| compound | case | functional | remark | total electron-impact ionization cross section at 15 eV [Å²] | total electron-impact ionization cross section at 20 eV [Å²] | total electron-impact ionization cross section at 30 eV [Å²] | total electron-impact ionization cross section at 50 eV [Å²] | total electron-impact ionization cross section at 70 eV [Å²] | total electron-impact ionization cross section at 100 eV [Å²] |
|---|---|---|---|---|---|---|---|---|---|
| gaseous PbCl4 | name: lead tetrachloride | binary-encounter-Bethe (BEB) theory on G0W0 levels//ωB97X-D3(BJ) | not checked against measurements; too low, as an outer core shell is left out | 2.04 | 6.35 | 11.9 | 16.1 | 16.7 | 15.9 |